Simulation summary

Cs16Ag8Bi7AuCl48 (I4/mmm), (103) slab / r2SCAN (remark: perhaps lowered by a distortion) / surface formation energy: 0.24 J m-2
NiZr2N2Se2 (R-3m), (10-14) slab / r2SCAN / surface formation energy: 1.05 J m-2